Calculated properties

We ran PBEsol on HSE06 geometries on N on O's site next to a vacancy of Al in α-Al2O3 (space group R-3c) (charge -3, spin 1/2, about C1 symmetry) and found that its net spin on all the Al atoms is 0.01 electrons, its net spin on all the N atoms is 0.82 electrons and its net spin on all the O atoms is 0.16 electrons.